Calculated properties

HISS run on monoclinic hafnium oxide [P2₁/c], Mg–Ti defect pair (Mg_Hf–Ti_Hf), net spin 0 μB at charge -2 and 1 μB at charge -3 (remark: the pair isn't bound at some charges; the host also self-traps holes; such values missed their lab check) finished: emission width at 0 K (hole capture at charge -3) = 0.60 eV